Simulation summary

Calculations on Sc2YAlO6 [P-6m2, #187] (pressure: 16 GPa) with PBE yield an electron band mass of 0.59 m₀.
Calculations on ScInGaN3 [P3m1, #156] ((10-10) plane strained biaxially by -1.6%) with WC (remark: doubtful) yield an electron band mass of 0.39 m₀.
Calculations on tetragonal strontium magnesium tungstate ((001) plane strained biaxially by -2%) with revPBE+SOC (remark: doubtful) yield an electron band mass of 1.39 m₀.
Calculations on ordered Ge0.5Si2.5N4 [Pm, #6] with GLLB-SC yield an electron band mass of 0.43 m₀.
With r²SCAN, we obtain for Al4Se3S [P3m1] (+1.5% biaxial strain in the (0001) plane) an electron band mass of 0.73 m₀.
With PBEsol, we obtain for ordered Ge1.5Si1.5N4 [R3, #146] ((0001) plane strained biaxially by -1.5%) an electron band mass of 0.38 m₀.
Calculations on an atomically thin sheet of ordered Hf0.5Zr0.5Se2 with LDA (remark: doubtful: the gap is so narrow that the bands may be inverted) yield an electron band mass of 0.27 m₀.
Calculations on cubic PZO [Pm-3m, #221] with r²SCAN yield an electron band mass of 0.29 m₀.
Calculations on rock salt lithium chloride ((110) plane strained biaxially by +0.8%) with PBE+D2 yield an electron band mass of 0.47 m₀.
Calculations on Ag4Br3Cl [Pm-3m] with r²SCAN yield an electron band mass of 0.23 m₀.
Calculations on GeTiO3 [Pm-3m] with LDA (remark: doubtful) yield an electron band mass of 0.27 m₀.
With SCAN, we obtain for Mg2HfZrO6 [Fm-3m] an electron band mass of 0.29 m₀.
With RPBE, we obtain for SiO2 [Cc] (at 6 GPa) an electron band mass of 0.77 m₀. In experiments on SiO2 (amorphous), the electron mass is 0.5 m_e (film, tunnelling effective mass, thermally grown thin oxide, Fowler-Nordheim tunnelling).
Calculations on barium monoferrite (BaFe2S4) [I4/m] with r2SCAN+rVV10 (remark: doubtful) yield an electron band mass of 3.20 m₀.
Calculations on an atomically thin sheet of HfSSe with PBE yield an electron band mass of 0.39 m₀.
Calculations on NaLiBa2Bi2 [P-62m, #189] with PBE+D3(BJ) yield an electron band mass of 0.09 m₀.